DFT results

Task: estimate the LDA result for In₂Ga₂STeSe₂ (No. 6) (remark: doubtful: it includes the strain energy of another functional's geometry).
Answer: energy of mixing from In2Ga2SSe3 and In2Ga2STe3 in the Pm structure 7.726 meV/atom